Computed values

Crystal	Space group	Case	Theory	Remark	Surface formation energy [J/m²]
monoclinic SrCu₃Ge₂	#12	(110) face, d_slab = 7.8 Å	HSE06	doubtful: it includes the strain energy of another functional's geometry	1.01
monoclinic TiGeO₄	#12	(110) face, d_slab = 7.0 Å	r²SCAN	-	0.69
monoclinic PtPdTe₄	#12	(110) face, d_slab = 4.0 Å	r²SCAN	-	0.50
tetragonal Ta₄Ru	#87	(100) face, d_slab = 10.8 Å	r²SCAN	-	2.93
tetragonal Ti₂Fe	#139	(110) face, d_slab = 8.3 Å	r²SCAN	-	2.10
Sc7Ge2Te2	Imm2	(010) surface, 13.7 Å film	optB88-vdW	doubtful: it includes the strain energy of another functional's geometry	1.53
β-SrHN	-	(001) face, d_slab = 11.1 Å	SG4	doubtful: it includes the strain energy of another functional's geometry	0.39
tetragonal Ti₄VPd₃	#123	(110) face, d_slab = 10.2 Å	LDA	doubtful: it includes the strain energy of another functional's geometry	2.41
cubic CeO	#225	(001) face, d_slab = 7.4 Å	r2SCAN+D3(BJ)	doubtful: it includes the strain energy of another functional's geometry	1.47
hexagonal MgPdGa	#189	(101̄0) face, d_slab = 21.3 Å	HSE06	doubtful: it includes the strain energy of another functional's geometry	1.08
AuSb	Fm-3m	(110) surface, 8.0 Å film	PBEsol	-	0.71
tetragonal MgHf₂Ni₂	#127	(100) face, d_slab = 7.2 Å	r2SCAN+rVV10	-	2.29
rhombohedral IrCo₂Pt	#166	(112̄0) face, d_slab = 7.9 Å	PBEsol	-	2.70
monoclinic Ni₆AuZn₅	#10	(001) face, d_slab = 12.5 Å	PBEsol	doubtful: the cells may differ in a second way, such as a distortion that only some of them made, so their differences needn't come from the stated change	1.78
SrCO3	Ama2	(110) surface, 5.4 Å film	r2SCAN+D4	-	0.57
tetragonal Rh₈Al	#139	(110) face, d_slab = 5.7 Å	r²SCAN	-	2.36